Simulation summary

| Formula | Symmetry | Functional | Result |
|---|---|---|---|
| SrAs2O6 | C2/c, no. 15 | r2SCAN shifted to the HSE06 gap | refractive index at 589 nm (at 65° from c) 1.76; refractive index at 589 nm (along b) 1.82; refractive index at 589 nm (at 23° from a) 1.83 |
| Cd2O(OH)2 | P-3m1, no. 164 | r2SCAN+rVV10 shifted to the HSE06 gap | refractive index at 589 nm (across c) 2.07; refractive index at 589 nm (along c) 1.88 |
| K2UOSe3 | Immm, no. 71 | r2SCAN shifted to the HSE06 gap + spin-orbit coupling | refractive index at 589 nm (along a) 2.34; refractive index at 589 nm (along b) 2.83; refractive index at 589 nm (along c) 3.02 |
| RbTl2ClF2 | P21/m | r2SCAN+rVV10 shifted to the HSE06 gap | refractive index at 589 nm (at 4° from c) 1.91; refractive index at 589 nm (along b) 2.00; refractive index at 589 nm (nearly perpendicular to the bc plane) 2.04 |
| FrCu2Cl3 | Cmcm, no. 63 | r2SCAN+rVV10 shifted to the HSE06 gap | refractive index at 589 nm (along a) 1.86; refractive index at 589 nm (along b) 1.85; refractive index at 589 nm (along c) 1.88 |
| CaSc2SiN4 | Cmcm, no. 63 | r2SCAN shifted to the HSE06 gap | refractive index at 589 nm (along a) 2.61; refractive index at 589 nm (along b) 2.62; refractive index at 589 nm (along c) 2.46 |
| Cs3BS3 | P2_1/c, no. 14 | r2SCAN+rVV10 shifted to the HSE06 gap | refractive index at 589 nm (at 41° from c) 1.94; refractive index at 589 nm (along b) 1.95; refractive index at 589 nm (at 31° from a) 2.02 |
| C13H12CrO5 | P-1, no. 2 | r2SCAN+rVV10 shifted to the HSE06 gap | refractive index at 589 nm (at 43° from b) 1.84; refractive index at 589 nm (at 51° from b) 1.86; refractive index at 589 nm (at 46° from a) 1.97 |